Crystal	Space group	Theory	Net moment [μB per atom]
Br2ErH	#194	LDA+U	0.8